With HSE06, we obtain for Ga4NP2Sb [Pmm2, No. 25] a calculated band gap of 0.00 eV.
Calculations on RbTlSc2Te4 [P-6m2, No. 187] with GAM yield a reciprocal of the direction-averaged inverse hole effective mass of 0.445 m0, a G_VRH of 14.80 GPa, a Young's modulus E in the Hill approximation of 37.55 GPa, an elastic constant C11 of 47.31 GPa and an elastic constant C12 of 17.14 GPa.
With HSE06, we obtain for Bi2O2S [Pnnm, No. 58] (+1% biaxial strain in the (100) plane) a calculated minimum direct band gap of 2.104 eV.
Calculations on ordered Li0.5Na0.5BiTe2 [P2/m, No. 10] with r2SCAN yield an incompressibility of 31 GPa.
Calculations on ordered Cs1.5K0.5PdH2 [Amm2, No. 38] with vdW-DF3-opt1 yield a conduction-band effective mass of 0.38 m0.
Calculations on CsICl6 [R-3, No. 148] (-3% biaxial strain in the (0001) plane) with r2SCAN yield a reciprocal of the direction-averaged inverse hole effective mass of 2.913 m0, a median of the energy distribution of optical transitions of 4.913 eV, an energy relative to the unstrained structure of 5.742 meV atom⁻¹ and a mean biaxial stress (tension positive) of -0.911 GPa.
Calculations on Sr2ZnF6 [I4/mmm, No. 139] with LDA yield a calculated band gap of 4.03 eV.
With r2SCAN, we obtain for BiO2 [C2/c, No. 15] (+3% biaxial strain in the (100) plane) a calculated band gap of 1.45 eV. Experimentally, unstrained BiO2 (monoclinic, C2/c) has an optical gap of 2.0 eV (powder, UV-Vis diffuse reflectance).
With r2SCAN, we obtain for Co4InSn2Sb [I4/mmm] a density of electronic states g(E) within roughly 0.2 eV on either side of the Fermi level of 0.670 states/eV per atom.
Calculations on a sheet of AmOBr (+1.5% biaxial strain in its plane) with TM yield a net magnetization of 2.00 μB per atom.
Calculations on Ru2CoSn [F-43m, No. 216] (on the lattice of Fe2CoSn) with PBEsol+DMFT yield a max. long-lived d moment (PM state) of 0.866 μ_B, a largest instantaneous d-electron local moment of 1.601 μ_B and a quasiparticle mass enhancement of 2.079.
With DD-RSH-CAM, we obtain for C16H16N2S4 [P-1, No. 2] a calculated minimum direct band gap of 4.544 eV.
Calculations on B2PSb [R3m] with r2SCAN yield an elastic constant C33 of 327.4 GPa, an elastic constant C44 of 104.5 GPa, a Voigt-Reuss-Hill Poisson ratio ν_VRH of 0.154, a theoretical Vickers hardness (Hv, empirical model) of 17.36 GPa, a longitudinal wave velocity of the polycrystalline aggregate of 7.592 km s⁻¹ and a shear sound speed (polycrystalline) of 4.855 km s⁻¹.
Calculations on ordered In0.5Al0.25Ga0.25Se [P1, No. 1] (+1.6% biaxial strain in the (010) plane, other dimensions held) with r2SCAN yield a reciprocal of the direction-averaged inverse hole effective mass of 0.336 m0.
Calculations on Rb2SBr4 [I4/mmm, No. 139] (+4.5% shear strain between [100] and [001]) with PBEsol0 yield a calculated minimum direct band gap of 3.870 eV.
With r2SCAN, we obtain for Bi2Si2O7 [C2/m, No. 12] a conduction-band effective mass of 0.72 m0.
Calculations on BaLaFe2O5 [P4/mmm, No. 123] (spins alternating (001) planes) with PBEsol yield a density of electronic states g(E) within roughly 0.2 eV on either side of the Fermi level of 0.802 states/eV per atom, a spin polarisation in the vicinity of the Fermi level of 5.55 %, a largest on-site spin moment of 3.242 μ_B and an E − EFM (reference started ferromagnetic) of 31.29 meV per Fe atom.
With PBEsol, we obtain for CaMnIrGe2 [I-4m2, No. 119] a lattice constant a of 4.014 angstrom, a c lattice constant of 10.70 angstrom, a density of 8.335 g/cc and a mean distance to the closest neighbouring atom of 2.578 angstrom.
With MACE-MPA-0 (machine-learned potential), we obtain for K2IrBr5 [P4/mmm] an E_form of -1.12 eV per atom.
Calculations on ordered Sn0.625Ge0.375O [P4mm, No. 99] (+1.5% biaxial strain in the (001) plane, other dimensions held) with r2SCAN+rVV10 yield a reciprocal of the direction-averaged inverse hole effective mass of 3.150 m0, an energy relative to the unstrained structure of 4.317 meV atom⁻¹ and a mean biaxial stress (tension positive) of 3.145 GPa.
With PET-OMat-S (machine-learned potential), we obtain for In2Ga3Al2Sb7 [R3m] an incompressibility of 41 GPa.
With WC, we obtain for HfTiAg [P4/mmm] (remark: doubtful: it includes the strain energy of another functional's geometry) a structural energy difference relative to the I4mm form of 3.65 meV atom⁻¹.
Calculations on AmO2 [P42/mnm, No. 136] with PBEsol+SOC (remark: doubtful) yield a calculated band gap of 0.00 eV.
With PBEsol, we obtain for Cu2SiSe3 [P21/c] (-0.75% biaxial strain in the (001) plane) a volume of 19.9 Å^3/atom.
With HSE06, we obtain for NiTiPt [Imma, No. 74] (at 4.5 GPa) a calculated band gap of 0.00 eV.
With PBEsol, we obtain for PbAl2ZrO6 [R32, No. 155] a conduction-band effective mass of 1.31 m0.
Calculations on cubic perovskite BaNbO3 [Pm-3m] with r2SCAN yield a density of electronic states g(E) within roughly 0.2 eV on either side of the Fermi level of 0.253 states/eV per atom, a G_VRH of 100.7 GPa, a Young's modulus E in the Hill approximation of 255.7 GPa, an elastic constant C11 of 348.6 GPa, an elastic constant C12 of 103.3 GPa and an elastic constant C44 of 88.26 GPa.
Calculations on Ti2Pt3S4Se6 [P3m1] with r2SCAN+D3(BJ) yield a volume of 20.7 Å^3/atom.
Calculations on C4H12Br4CuN2 [C2/c, No. 15] (at 12 GPa) with r2SCAN+D4 yield a volume of 8.9 Å^3/atom.
Calculations on ZrPb [Cmcm, No. 63] with HSE06 yield an E_form of -0.20 eV per atom.
With PBEsol, we obtain for TiMoInC [P63mc, No. 186] an incompressibility of 167 GPa.
With HSE06, we obtain for La3Pd4Cd4 [Immm] a density of electronic states g(E) within roughly 0.4 eV on either side of the Fermi level of 0.483 states/eV per atom.